## TaZn$_{2}$ [Cmmm], uniaxial ε_[001] = +1.6%, ε$_{⊥}$ = 0
PET-OMat-S (machine-learned potential) results
strain energy: 2.695 meV per atom
σ (uniaxial, tension positive): 3.578 GPa

## SnGe$_{7}$Si$_{4}$ [P3m1], +1% (0001) biaxial strain
BLYP results
strain energy: 2.120 meV per atom
average in-plane stress (tensile positive): 1.325 GPa

## GeBi$_{2}$S$_{2}$Te$_{2}$, free-standing 2D crystal, uniaxially strained in-plane by +0.8%, normal to a shortest lattice vector
DFT-PBE results
strain energy: 0.239 meV per atom
in-plane uniaxial stress (+ tensile, − compressive): 0.499 N/m

## Li$_{2}$PbNAs [P4/mmm], +1% (001) biaxial strain, out-of-plane dimension fixed
MACE-MPA-0 (machine-learned potential) results
strain energy: 1.648 meV per atom
average in-plane stress (tensile positive): 1.568 GPa

## Sc$_{3}$InAl$_{2}$N$_{6}$ [Cm], -1.5% (001) biaxial strain
DFT-PBEsol results
strain energy: 7.710 meV per atom
average in-plane stress (tensile positive): -8.072 GPa

## SnPtCo2O4 [C2/m], -0.8% biaxial strain in the (001) plane
DFT-PBEsol results
remark: doubtful
strain energy: 1.765 meV per atom

## K$_{2}$Na$_{3}$Ag$_{3}$Se$_{4}$ [Cm], -1% (001) biaxial strain
DFT-PBE results
strain energy: 0.924 meV per atom
average in-plane stress (tensile positive): -0.464 GPa

## ordered Ta$_{0.5}$Nb$_{0.5}$N [Imm2], +1.5% (001) biaxial strain
DFT (LDA) results
strain energy: 12.68 meV per atom
average in-plane stress (tensile positive): 12.55 GPa

## TaVSi$_{4}$ [P2], +1% (001) biaxial strain
PET-MAD-S 1.6 (machine-learned potential) results
strain energy: 3.624 meV per atom
average in-plane stress (tensile positive): 4.186 GPa

## GeSi$_{5}$ [C2/m], -1.5% strain applied along the [001] axis
Tersoff (force field) results
strain energy: 2.408 meV per atom
σ (uniaxial, tension positive): -2.515 GPa

## ordered Hf$_{0.75}$Zr$_{0.25}$O$_{2}$ [Pmm2], +3% (010) biaxial strain, out-of-plane dimension fixed
r2SCAN+rVV10 results
strain energy: 24.66 meV per atom
average in-plane stress (tensile positive): 10.70 GPa

## rock-salt InN [Fm-3m], +1.6% uniaxial strain along [001]
MACE-MPA-0 (machine-learned potential) results
strain energy: 1.945 meV per atom
σ (uniaxial, tension positive): 2.937 GPa